At the HSE06+D3(BJ) level, Hf2NbTe6 [No. 12] shows an average volume per atom of 27.2 A^3/atom.
According to DFT-HSE06, a (10-10)-oriented surface of ScAg3Zn2 [No. 194] (7.7 Å slab) (remark: doubtful: it includes the strain energy of another functional's geometry) has a surface energy of 1.08 J/m².
According to DFT-PBEsol, a neutral Al monovacancy (V_{Al}) (10-fold site) in Y3Co2Al9 [No. 71] (28-atom cell, μi = μi(pure element)) has a formation energy of 1.83 eV.
At the HISS+SOC level, a 2D form of WMoS2Se2 [No. 10] (2-layer slab) shows an EA of 3.52 eV.
At the HSEsol level, the (001) surface of Pb8Te [I4/mmm] (7.5 Å film) (remark: doubtful) shows an electronic DOS in a window of about ±0.2 eV centered on the Fermi energy of 0.624 states/eV per atom.
At the MACE-MPA-0 (machine-learned potential) level, La3AuAl3Si2 [No. 189] shows a B0 of 82 GPa.
At the DFT-r2SCAN level, a (110)-oriented surface of TiMn2Al [No. 225] (6.2 Å slab) (remark: doubtful) shows an electronic DOS in a window of about ±0.2 eV centered on the Fermi energy of 0.561 states/eV per atom, a spin polarization near the Fermi level of -13.37 % and a maximum site-projected spin moment of 3.535 μB.
At the HSEsol level, the neutral Cu self-interstitial (Cu_{i}) in Ca4Cu3Zn [No. 25] (supercell size: 32 atoms) shows an electronic DOS in a window of about ±0.4 eV centered on the Fermi energy of 0.475 states/eV per atom.
According to OFR2, HfMoSb [No. 139] has an electronic DOS in a window of about ±0.4 eV centered on the Fermi energy of 0.332 states/eV per atom.
According to r²SCAN+rVV10, an As-on-S substitution (As_{S}) (site 2 of 2) in Sc3InS6 [No. 146] (dopant: As, 16.7%) has a net spin magnetic moment per cell of 1 μB and a maximum site-projected spin moment of 0.349 μB.
At the PBEsol+DMFT level, La2Rh3Hg [No. 166] shows a maximum long-time d-shell magnetic moment in the paramagnetic phase of 0.059 μB, a maximum instantaneous local moment of a d shell of 1.200 μB and a mass enhancement m*/m of 1.111.
At the DFT-r2SCAN level, a neutral Zr-on-Hf antisite (Zr_{Hf}) in HfZr2N3 [No. 187] (supercell size: 48 atoms) shows a mean outward displacement of first-shell atoms from the defect site of 0.021 angstrom and a greatest distance moved by any host atom of 0.022 angstrom.